First-principles data

r2SCAN meta-GGA gives ThZr<sub>2</sub>N<sub>4</sub> (space group #63) a total magnetic moment per atom of 0.0 μ_B/atom. HSE06 hybrid DFT gives BaCu<sub>2</sub>VO<sub>5</sub> (space group #19) a computed electronic band gap of 3.0 eV. r2SCAN meta-GGA gives Co<sub>9</sub>Ge (space group #65) a rigidity modulus of 87 GPa and a modulus of elasticity in tension of 226 GPa. HSE06 hybrid DFT gives Hf2(BO4)(AsO4) (space group I-4) a computed electronic band gap of 5.2 eV. r2SCAN meta-GGA gives TlUO<sub>3</sub> (space group #221) a maximum magnetic moment on an individual atom of 0.92 Bohr magnetons, a saturation magnetization of 0.00 T and an energy advantage of parallel spin alignment over the best alternative arrangement of -14 meV per magnetic atom. r2SCAN+rVV10 predicts that the (103) surface of BaMg2Bi2 (space group I4/mmm) has an E<sub>surf</sub> of 0.5 J/m2. r2SCANh gives CuCd2ZnS4 (space group I-42m) (remark: the magnetic order is undecided) a maximum magnetic moment on an individual atom of 0.49 Bohr magnetons and a saturation magnetization of 0.00 T. r2SCAN (on a learned potential's structures, which DFT didn't relax again where its forces were small, with any size correction from that potential's own relaxations) predicts that Y<sub>3</sub>RuO<sub>7</sub> (space group #20) (remark: here with no correction for the supercell's size) has an E<sub>m</sub>(V_O) along the lowest-barrier path of 1.03 eV.